First-principles data

Compound  Space group  Case  Theory  Remark  Result
gas-phase dissociation Ti(MeCp)I3 → TiI3 + MeCp  -  -  ωB97M-V//ωB97X-D3(BJ)  not checked against measurements; the double hybrid and the other functionals disagree  BDE(0 K) 3.16 eV
gaseous tungsten hexachloride (WCl6)  -  W atom (bonded to 6 Cl), isolated molecule  r2SCAN ΔSCF on r2SCAN+rVV10 geometries  its lab check passed, but lacked some of these elements; its calibration, in a metal, may not carry over; functionals disagree widely; less sure for a transition metal in a compound  W 4f7/2 binding energy (referenced to the vacuum level, calibrated to one measured line) 43.17 eV
OH-terminated α-cristobalite SiO2(101) bearing 4.9 single Si–OH groups per square nanometer  -  surface O atom (bonded to H and Si, and to Hf of the adsorbate; level with the adsorbate-free surface's top heavy atom) beside reacted Hf(OEt)4 (turned into C8H21HfO4 (with H from the slab, on O)), coverage 0.61 per nm²  r2SCAN ΔSCF on r2SCAN+rVV10 geometries  its lab check passed, but had no case like this; other products may be lower  oxygen 1s ionisation energy referred to the adsorbate-free surface's vacuum level after calibration against a single measured line 538.90 eV; O 1s BE shift from the substrate signal 0.93 eV; O 1s BE shift from the substrate line (initial-state part only) 0.76 eV; final-state relaxation term in BE(O 1s) − BE(substrate O 1s) 0.17 eV
gaseous BMe(PH3)  -  name: methyl(phosphine)boron  binary-encounter-Bethe (BEB) theory on Hartree-Fock orbitals with an ωB97M-V threshold  not checked against measurements; a ground state's spin is unsure  maximum total EI cross section 10.4 Å²; electron energy at which the ionization cross section peaks 62 eV
gas-phase reaction EtCpH → EtCp + H  -  EtCpH: 1-ethylcyclopentadiene  CCSD(T)//PBE0-D3(BJ)  not checked against measurements  reaction enthalpy at 298 K 340.7 kJ/mol
SiH2 adsorbed on Si-terminated TiSi(210) (axes b < c < a)  -  -  optB88-vdW//rev-vdW-DF2  the same calculation in rev-vdW-DF2 missed its lab check  formation energy referenced to gas-phase SiH4 and H2 -0.53 eV
conversion of adsorbed ScBr3 and adsorbed AlI2 into adsorbed AlBrI2 and adsorbed ScBr2 on Al/Sc-terminated Al3Sc(111)  -  -  rev-vdW-DF2  the barrier may be too low, as DFT didn't follow the whole path  Sc–Br distance in the transition state, breaking bond 3.23 Å; Br···Al distance in the TS geometry (bond making) 2.60 Å; abs(ν_imag) at the TS, rigid slab 32 cm⁻¹; total net Bader charge of the adsorbed species in the TS geometry -0.98 e; ZPE correction to E_a,fwd -0.01 eV
low-density amorphous structure of InGaZnO4 at 5.53 grams per cubic centimetre  -  Zn atom (bonded to 4 O; 3.46 Å from the defect) at an O vacancy holding one H (charge +1; as H on metal; the missing O was bonded to 1 In, 2 Ga and 1 Zn; nearest metals Ga at 1.7 Å, In at 2.5 Å, Ga at 2.6 Å, Zn at 2.7 Å and Ga at 3.4 Å)  LAK on r2SCAN geometries  such values missed their lab check; a learned potential made the glass  nuclear quadrupole coupling constant C_Q of ⁶⁷Zn 28.3 MHz
zinc-blende AlP  F-43m  O_{P} defect, charge -1, O relaxed off the site, no free-carrier scattering  HSE06 (partly with r2SCAN force constants) + T-matrix and Boltzmann transport  the same calculation in r2SCAN missed its lab check on dopants that give free carriers; the defect's scattering is probably a little low  defect density required to reduce the lattice thermal conductivity by 10% at room temperature 6.7e+18 cm⁻³; defect density required to reduce the lattice thermal conductivity by 50% at room temperature 8.1e+19 cm⁻³
Si-Si bond cleavage in SiF3-SiH3 (a cluster model of silicon) by HF2⁻ in aqueous solution  -  3 further explicit waters, etchant at 1 mol/L, associative path  ωB97M-V/SMD//B3LYP-D4  this method missed its lab check  Δ‡G at 25 °C (greatest increase from the reactants or any preceding local minimum) 58.4 kJ/mol; log10 of the pseudo-first-order Eyring rate constant per bond in s⁻¹ at 25 °C and 1 mol/L etchant 2.6; base-10 logarithm of the second-order rate constant per bond in L/(mol·s) from the Eyring equation at 25 °C and infinite dilution 5.2
interstitial F in a stack of amorphous HfO2 and amorphous SiO2 between TiN(001) electrodes with 1.7 more O per nm²  -  1.8 Å from the electrode's outer plane at interface 1 (with the amorphous HfO2), 8.6×10¹³ per cm²  HSE06 hybrid DFT  one site in one model; includes a wider rearrangement of the stack; not checked against measurements  E_f(E_F,electrode) relative to molecular F2 -3.24 eV
AlN  -  N_{Al} defect, net spin 0 μB at charge 0 and 1 μB at charge -1, in a metastable form at charge 0  HSE06 hybrid DFT  a lower electronic state was found; such energies were too low in their lab check  E_em for electron capture at q = 0 (vertical, if radiative) 2.08 eV; vertical excitation energy from the defect level to the CBM, initial charge state -1 4.29 eV; vertical emission energy for radiative hole capture at charge state -1 1.31 eV; vertical excitation energy from the VBM to the defect level, initial charge state 0 3.51 eV
t-phase Hf0.5Zr0.5O2 (P42/nmc) with 6.25% Y (cation-site basis) and 1.56% compensating O vacancies (O-site basis)  -  clamped to the polar phase's (001) plane at 0% biaxial strain, in its own lowest orientation, one quasi-random Hf15Zr15Y2O63 cell  DFT-LDA  not checked against measurements; the tetragonal cell is distorted, and is tetragonal only on average  one third of the trace of the optical dielectric tensor 5.26
a 5-atom Al cluster on TiN(111), with a full layer of NH in the places of the next N  -  unreacted with the surface  DFT (PBEsol)  the same calculation in r2SCAN+rVV10 missed its lab check; an idealized termination  energy of the heaped or upright form less the flat-lying form -0.94 eV
elementary step CHNH2* + * → CNH2* + H* on Mo(110)  -  -  RPBE//rev-vdW-DF2  -  reaction barrier measured from the adsorbed reactant 0.34 eV
an isolated pair of neutral Rb and Pd atoms  -  lowest electronic state found, positive if the Pd end is positive  scalar-relativistic r2SCAN  -  dipole moment μ at an interatomic distance of 0.3 Å 4.30 D; dipole moment μ at an interatomic distance of 0.35 Å 4.78 D; dipole moment μ at an interatomic distance of 0.4 Å -0.12 D; dipole moment μ at an interatomic distance of 0.45 Å 0.55 D; dipole moment μ at an interatomic distance of 0.5 Å 3.12 D; dipole moment μ at an interatomic distance of 0.6 Å -1.04 D
bare W(100) slab  -  one impact of a neutral 8 eV He atom, incident along the normal, on a line that passes 1.08 Å from W at the top and 1.44 Å from W 1.5 Å below the top, slab at 0 K, depths below the host's highest atom, negative above it  r2SCAN molecular dynamics  one trajectory, not a mean  distance from the impinging particle to its closest neighbor after 0.7 fs of simulation time 3.49 Å; distance from the impinging particle to its closest neighbor after 4 fs of simulation time 2.88 Å; distance from the impinging particle to its closest neighbor after 7.3 fs of simulation time 2.29 Å; distance from the impinging particle to its closest neighbor after 10.7 fs of simulation time 1.75 Å; distance from the impinging particle to its closest neighbor after 14.7 fs of simulation time 1.40 Å; distance from the impinging particle to its closest neighbor after 19.2 fs of simulation time 1.78 Å
amorphous Si3N4 with 4.3 NH2 and 4.3 NH per nm²  -  inhibitor layer of HCOOH (bound by HCOOH + NH2* → CHO2* + NH3), 1.16 nm² cell  r2SCAN+rVV10  this method missed its lab check on layers' densities and losses; one patch of a glass that a learned potential made; the slab has a lower form  ΔE_rxn per added molecule, 0 → 0.9 nm⁻² -0.73 eV; ΔE_rxn per added molecule, 0.9 → 1.7 nm⁻² -0.51 eV; ΔE_rxn per added molecule, 1.7 → 2.6 nm⁻² -0.45 eV; ΔE_rxn per added molecule, 2.6 → 3.4 nm⁻² -0.37 eV; ΔE_rxn per added molecule, 3.4 → 4.3 nm⁻² -0.38 eV
an adlayer of CH3O on Cu(111)  -  0.9 nm² cell  optB88-vdW//rev-vdW-DF2  a forced packing, past saturation  integral formation energy per adsorbate at 12.2 nm⁻² coverage, vs. CH4(g), H2O(g) and H2(g) 1.75 eV
orthorhombic Bi2Pt  -  r2SCAN structure, axes a < b < c  r2SCAN with spin–orbit coupling  without dispersion, so weakly bound layers or chains may lie too far apart  ballistic-limit conductance per cross-sectional area, current crossing the (111) plane 0.106 ×10¹⁵ S/m²
Sn-substituted perovskite BaTiO3 (2 Sn on Ti sites per 8 formula units)  -  one quasi-random cell, stress-free, space group Cm, pseudocubic axes a ≤ b ≤ c, single domain at 0 K and fixed strain  DFT (PBEsol)  the same calculation in r2SCAN+rVV10 missed its lab check; the cell is polar, so this may be a frozen ferroelectric's response  mean static relative permittivity 38.4; static dielectric constant ε_0 in the a direction 43.5; static dielectric constant along b 43.5; static dielectric tensor component ε_cc 28.2
gas-phase dissociation ZrEtCl → ZrCl + C2H5  -  -  ωB97M-V//ωB97X-D3(BJ)  not checked against measurements; a ground state's spin is unsure  BDE(0 K) 2.96 eV
4H-SiC  P63mc  P on C's site next to interstitial H, 4H polytype, charge +1, spin 1/2, on the hexagonal site of C, about Cs symmetry, nucleus: C with 4 Si at 1.85 to 1.89 Å, 3.69 Å from the atom with the most spin  DD-PBE0 on HSE06 geometries  this charge is never the stable one  A_iso(¹³C) 28.2 MHz; anisotropic ¹³C HFC A_aniso (A∥ = A_iso + 2A_aniso) 3.17 MHz; atomic spin population (Voronoi partitioning) 0.032 electrons
a-In–Ga–Zn–O with cation ratio In:Ga:Zn = 1:1:4  -  O atom (bonded to 1 In, 1 Ga and 2 Zn; to 2 In and 2 Zn without the defect; 2.63 Å from the defect) at interstitial H (charge -1; as a hydroxyl; nearest metals Ga at 2.5 Å, In at 2.5 Å, In at 2.6 Å, In at 2.7 Å and Zn at 2.8 Å)  r2SCAN meta-GGA  not checked against measurements; a learned potential made the glass; it may ionize in a larger cell; metals trap two of the electrons, and in HSE06 such forms are almost never as stable as charge +1; includes a lasting rearrangement of the glass; without the cell's charged background, about 0.2 eV higher per unit of positive charge; with the core hole its sign may differ  initial-state contribution to the O 1s binding energy shift from the average over O atoms in the defect-free film -0.24 eV; defect-induced initial-state shift in the O 1s binding energy of the same atom -0.36 eV